DFT results

crystal; space group; system; method; result
HfPt₂Se₄Te₂; Cm; -2% biaxial strain in the (001) plane; DFT (LDA); electronic density of states near the Fermi level (within about 0.2 eV) 0.249 states/eV per atom
HfZr₄C₄As; I4/mmm; -; DFT-HSE06; electronic density of states near the Fermi level (within about 0.2 eV) 0.145 states/eV per atom
VTiSe₃Te; Pm; -; r2SCAN+D3(BJ); "electronic density of states near the Fermi level (within about 0.2 eV) 0.400 states/eV per atom; spin polarisation near the Fermi level 61.59 %; largest local magnetic moment (spin contribution) 1.510 μB"
CuPtO₃; R-3; -; DFT (LDA); electronic density of states near the Fermi level (within about 0.2 eV) 0.768 states/eV per atom